crystal & symmetry & case & functional & result \\
\hline
LaYRh2Ge4 & C2/m & neutral Ge interstitial, 32-atom cell & r²SCAN & DOS within ~0.4 eV of EF 0.323 states/eV per atom \\
Fe4Ni5Pt4 & P-1, No. 2 & - & r²SCAN & DOS within ~0.4 eV of EF 0.622 states/eV per atom; electron spin polarization in an energy window around EF -57.52 %; largest on-site spin moment 3.219 Bohr magnetons \\
Ca2Ge2NiRh & P-4m2, No. 115 & - & r²SCAN & DOS within ~0.4 eV of EF 0.745 states/eV per atom \\
AgMnS4Zn2 & I-42m, No. 121 & Se substitutional on S, 1 in 16 & PBEsol & DOS within ~0.4 eV of EF 0.278 states/eV per atom; electron spin polarization in an energy window around EF 99.12 %; total spin moment per cell 16 Bohr magnetons; largest on-site spin moment 3.598 Bohr magnetons \\